DFT results

- SnGeSe2 in P2_1/m, monoclinic, free-standing 2D crystal, 2L: rev-vdW-DF2 electron affinity 4.21 eV
- β-HfNI, free-standing 2D crystal, 1-layer: DFT (PBE) electron affinity 3.89 eV
- chalcopyrite CuInSe2 in I-42d, (110) surface, 4.1 Å film: DFT (r2SCAN) electron affinity 3.85 eV; vs measured: CuInSe2 (I-42d): electron affinity 4.58 eV
- Ni2Cl3Br in C2/m, sheet, 1 layer: DFT (PBE) electron affinity 5.33 eV
- InScZnO4 in R3m, (11-20) surface, 8.5 Å film: DFT (PBE) electron affinity 3.13 eV
- Sn3SeTe2 in P-3m1, (11-20) surface, 4.5 Å film: hybrid DFT (HSE06) electron affinity 3.58 eV
- Bi4SSe5 in Pm, monoclinic, free-standing 2D crystal, 1-layer: HSE06@PBE (remark: doubtful) electron affinity 4.78 eV
- In2PAs(100) surface in Pmn2_1, orthorhombic, t_film = 8.6 Å: DFT (PBEsol) electron affinity 4.05 eV
- orthorhombic Bi2Se3(001) surface in Pnma, orthorhombic, t_film = 5.7 Å: vdW-DF2 electron affinity 4.63 eV
- β-HgS in F-43m, (110) surface, 8.3 Å film: hybrid DFT (HSE06) electron affinity 4.57 eV
- layered perovskite KLaTiO4(100) surface, t_film = 9.5 Å: DFT (LDA) electron affinity 2.34 eV
- M'-YTaO4(010) surface in P2/c, monoclinic, t_film = 16.6 Å: DFT (PBE) electron affinity 3.48 eV